Simulation summary

| Compound | Symmetry | Case | Method | Remark | Result |
|---|---|---|---|---|---|
| tetragonal Ba2SrPbO | P4/mmm, No. 123 | +3.6% equibiaxial strain in (001) | PET-MAD-S 1.6 (machine-learned potential) | - | strain-induced change in total energy 18.07 meV atom⁻¹; ⟨σ∥⟩ (tension positive) 2.392 GPa |
| monoclinic Pb3Zn2SeTe4 | C2/m, No. 12 | under uniaxial strain of +0.8% in the [100] direction | r2SCAN meta-GGA | - | strain-induced change in total energy 0.072 meV atom⁻¹; σ (uniaxial, tension positive) 0.090 GPa |
| ZnHgSeTe | R3m | -4.5% biaxial strain in the (10-10) plane | GGA-PBEsol | - | strain-induced change in total energy 26.66 meV atom⁻¹; ⟨σ∥⟩ (tension positive) -3.190 GPa |
| rhombohedral ScGaBi2O6 | R3, No. 146 | +1.6% strain along the [11-20] axis, no transverse cell relaxation | CHGNet 0.3.0 (machine-learned potential) | - | strain-induced change in total energy 1.677 meV atom⁻¹; σ (uniaxial, tension positive) 2.483 GPa |
| orthorhombic ordered Sn0.25Si0.75 | Pmma, No. 51 | under uniaxial strain of +3% in the [010] direction | GGA-PBE | doubtful | strain-induced change in total energy 5.906 meV atom⁻¹ |
| PbFCl-type BaFI | - | under uniaxial strain of -0.75% in the [110] direction | PET-MAD-S 1.6 (machine-learned potential) | - | strain-induced change in total energy 0.182 meV atom⁻¹; σ (uniaxial, tension positive) -0.288 GPa |
| CuAu-ordered GaAs0.5P0.5 | - | -3% equibiaxial strain in (001) | GFN1-xTB (tight binding) | - | strain-induced change in total energy 13.93 meV atom⁻¹; ⟨σ∥⟩ (tension positive) -3.291 GPa |
| tetragonal TlScF4 | P4/mmm, No. 123 | under uniaxial strain of +3% in the [001] direction | PET-MAD-S 1.6 (machine-learned potential) | - | strain-induced change in total energy 3.469 meV atom⁻¹; σ (uniaxial, tension positive) 1.975 GPa |
| InGaN2 | P3m1 | +3% biaxial strain in the (11-20) plane | GFN1-xTB (tight binding) | - | strain-induced change in total energy 12.86 meV atom⁻¹; ⟨σ∥⟩ (tension positive) 4.480 GPa |
| Ru4Ge3Sn | R3 | +1.6% biaxial strain in the (0001) plane | GGA-PBE | - | strain-induced change in total energy 7.615 meV atom⁻¹; ⟨σ∥⟩ (tension positive) 4.820 GPa |
| K2S3 | Cmc21 | +3% biaxial strain in the (001) plane | PET-OMAD-S (machine-learned potential) | - | strain-induced change in total energy 5.032 meV atom⁻¹; ⟨σ∥⟩ (tension positive) 1.011 GPa |
| orthorhombic Ta3WS8 | Imm2, No. 44 | +2.4% equibiaxial strain in (010), other strain components zero | DFT-LDA | - | strain-induced change in total energy 18.21 meV atom⁻¹; ⟨σ∥⟩ (tension positive) 6.588 GPa |